With r²SCAN+rVV10, we obtain for MoTa2Se3Te3 (P3m1) (on the lattice of MoPt2Se3Te3) a density of electronic states g(E) within roughly 0.2 eV on either side of the Fermi level of 0.678 states/eV per atom.
Calculations on Pb₆CdSnS₈ (lead cadmium tin sulfide) (P2/m, no. 10) with r2SCAN yield a volume of 25.6 Å3/atom.
Calculations on KCrOsO₆ (potassium chromium osmium oxide) (P312, no. 149) with HSE06 yield a net magnetization of 0.33 μ_B/atom.
Calculations on Sr₃Li₂Zn₂As₄ (strontium lithium zinc arsenide) (P3̄m1, no. 164) with PET-MAD-S 1.6 (machine-learned potential) yield an elastic tensor component C44 of 28.07 GPa, a Poisson's ratio (Voigt–Reuss–Hill average) of 0.221, a polycrystalline longitudinal sound velocity of 4.472 km s⁻¹, a polycrystalline transverse sound velocity of 2.677 km s⁻¹ and a Debye temperature from elastic wave velocities of 309.4 K.
Calculations on H1 Li2 P1 S4 (P1, no. 1) with GAM yield an E_form of -0.64 eV atom⁻¹.
With r²SCAN+D3(BJ)-ATM, we obtain for monoclinic Cu₂SiS₃ (Cc, no. 9) ((001) biaxial strain, ε = -1.5%) (remark: doubtful) a conduction-band effective mass of 0.31 mₑ.
Calculations on BaBiN₃ (barium bismuth nitride) (Pm3̄m, no. 221) with MACE-MPA-0 (machine-learned potential) yield an E_form of 0.72 eV atom⁻¹.
With vdW-DF-C09, we obtain for BaIrRhO₆ (barium iridium rhodium oxide) (P312, no. 149) (pressurized to 2 GPa) (remark: doubtful: the average over energy may be far from the value at the Fermi level itself, and can even change the other way) a density of electronic states g(E) within roughly 0.2 eV on either side of the Fermi level of 0.646 states/eV per atom.